With RPBE, we obtain for H₂S(ads) on clean Co(0001) (coverage 1.19 per nm², intact) (remark: at best metastable, as a reacted form is lower in r2SCAN+rVV10) a shortest S(adsorbate)-Co(surface) bond length of 2.25 angstrom.